## Sn2AlGaBa3 (space group Imm2)
r2SCAN results
Debye temperature from elastic constants: 212.6 K

## NbPb2O4 (space group I4/mmm)
PBEsol results
volume: 14.8 Å^3/atom

## Ir10NbZr (space group C2/m)
LDA results
remark: doubtful: it includes the strain energy of another functional's geometry
enthalpy of formation: -0.39 eV per atom

## Cu4Ag3InCo2 (space group Amm2)
WC results
net magnetization: 0.32 Bohr magnetons per atom

## PbZrBaO5 (space group C2/c)
r²SCAN+rVV10 results
electron effective mass m*: 0.40 m_0

## Hg2Pb3S4Te (space group Imm2)
PET-OMat-S (machine-learned potential) results
remark: without LO-TO splitting
maximum zone-center phonon frequency (no LO-TO splitting): 222 1/cm

## RhFeMnGe (space group F-43m)
mBEEF results
net magnetization: 1.03 Bohr magnetons per atom

## VWB4 (space group Pmmm), +1% uniaxial strain along [100]
HISS+SOC results
D(E) averaged from about 0.2 eV below to about 0.2 eV above E_F: 0.283 states/eV per atom
strain energy per atom: 1.602 meV atom⁻¹
uniaxial stress (+ tensile, − compressive): 6.252 GPa